compound, symmetry, case, functional, result
V4Cr, R-3m, "neutral Va_{V} (14-fold site), 35-atom cell, V-rich growth conditions", r2SCAN meta-GGA, formation energy 3.52 eV
MgY2Te4, I41/amd, "Bi_{Te}, 1 in every 16 substituted", DFT (PBEsol), length of lattice vector a 8.741 Å; unit-cell parameter c 12.53 Å; mean dopant-site bond length (CN = 4) 3.044 Å; ΔV_atom/V_atom 0.195 %
FrAgGeF6, P312, "neutral Ag interstitial, 27-atom cell, from the pure elements", DFT (PBEsol), formation energy 2.33 eV
Sc4Rh3Cu, P4/mmm, "(110) surface plane, 4.5 Å thin film", DFT (PBEsol), work function 3.66 eV
Ta4AlC3, P63/mmc, "Ti_{Ta} (6-fold site), 4.17% Ti doping", HSE06 hybrid DFT, average DOS within approximately ±0.4 eV of the Fermi level 0.251 states/eV per atom
Mg2PbMnO6, R3, "Ta substituting for Pb, 1 in 4", HSE06 hybrid DFT, calculated largest energy gap near the Fermi level 2.078 eV; calculated energy gap between occupied and unoccupied states 0.000 eV; total magnetization of the cell 13 μB; highest spin moment of any atom 3.082 μB
ordered Mg0.2Zn0.8Se0.2Te0.5S0.3, Pm, -, SevenNet-l3i5 (machine-learned potential), polycrystalline shear wave velocity 2.027 km s⁻¹; θ_D from the mean sound velocity 228.0 K
wurtzite-stannite Ag2ZnGeS4, -, "(010) surface plane, 13.9 Å thin film", HSE06 hybrid DFT, VBM depth below vacuum 5.93 eV
BaFeO3, Pm-3m, "Y_{Ba}, 1 in every 7 substituted", DFT (PBEsol), length of lattice vector a 3.860 Å; mean dopant-site bond length (CN = 12) 2.614 Å; ΔV_atom/V_atom -1.972 %
VMo3, Fm-3m, "(110) surface plane, 6.5 Å thin film", DFT (PBEsol), surface energy γ 3.27 J/m²
HfZr3Pd4Ge4, Pm, -, r2SCAN meta-GGA, density 9.487 g/cm³; nearest-neighbor distance averaged over all atoms 2.617 Å; length of lattice vector a 6.696 Å; b-axis length 3.953 Å; unit-cell parameter c 7.726 Å; β (conventional cell) 90.03 deg
TlCO2H, -, "film with its surfaces parallel to the (001) planes, about 9 Å thick, with selenium in place of the outermost oxygen", MS0, VBM depth below vacuum 5.81 eV